DFT results

Calculations on HfZrPt2Ga4 [Amm2] (at 16 GPa) with r2SCAN (remark: without LO-TO splitting) yield a top optical phonon of 289 cm⁻¹.
Calculations on Pd3AuInSn [P3m1, #156] with SevenNet-l3i5 (machine-learned potential) yield an elastic constant C11 of 155.8 GPa, an elastic constant C12 of 127.2 GPa, an elastic constant C13 of 97.76 GPa, an elastic constant C33 of 172.5 GPa and an elastic constant C44 of 7.14 GPa.
Calculations on Sc2FeCuCo4C2 [I4/mmm] (at 8 GPa) with LDA yield a density of states within about 0.2 eV of the Fermi level of 0.569 states/eV per atom.
Calculations on Zn2AsI [I-42d, #122] with PBEsol yield a bulk modulus of 41 GPa.
With PBEsol, we obtain for Ra2YMoO6 [Fm-3m, #225] ((001) biaxial strain, ε = -0.75%) a lowest optical phonon at the zone centre (negative if imaginary) of 85.96 cm⁻¹.
With PBEsol, we obtain for SrMgPtGe2 [I-4m2, #119] ((001) biaxial strain, ε = +1.5%) (remark: without LO-TO splitting) a top optical phonon of 282 cm⁻¹.
With PBEsol, we obtain for Sr3CaN2F2 [R-3m, #166] a mean electron mass of 0.35 electron masses.
Calculations on WCu2Ag [P4/mmm, #123] with PET-MAD-S 1.6 (machine-learned potential) yield a shear modulus (Hill average) of 61.14 GPa, a Young's modulus (Hill average) of 163.1 GPa, an elastic constant C11 of 296.5 GPa, an elastic constant C12 of 87.47 GPa, an elastic constant C13 of 131.1 GPa and an elastic constant C33 of 193.8 GPa.
With HSE06, we obtain for Ca2Mg3Pd2 [C2/m, #12] ((001) biaxial strain, ε = +1%) a computed band gap of 0.00 eV.
Calculations on VMoN2 [P-3m1, #164] with optB88-vdW yield a volume of 9.4 Å³ per atom.
Calculations on Cd5HgZn2Se8 [P3m1, #156] with Stillinger-Weber (force field) yield a lowest optical phonon at the zone centre (negative if imaginary) of 22.39 cm⁻¹.
With r2SCAN, we obtain for Au2AgGa2 [P-3m1, #164] an energy of formation of -0.15 eV per atom.
Calculations on In3AlAsSb3 [Cm, #8] with PBEsol yield a shear modulus (Hill average) of 23.17 GPa, a Young's modulus (Hill average) of 59.81 GPa, a highest zone-centre vibration of the computed cell of 308.8 cm⁻¹, a Poisson's ratio (Hill average) of 0.291, a Vickers hardness (empirical estimate) of 3.498 GPa and a longitudinal speed of sound in a polycrystal of 3.831 km/s.
Calculations on Cs4TlCl5 [I4, #79] with r2SCAN+SOC (remark: doubtful) yield a hole mass (harmonic mean over directions) of 2.261 m_e.
With r2SCAN, we obtain for InAlAsSb [P-4m2, #115] an energy of formation of -0.34 eV per atom.
Calculations on Ca3Zn [Pm-3m, #221] (using the Ca3Mg cell parameters) with LDA yield a density of states within about 0.2 eV of the Fermi level of 1.230 states/eV per atom.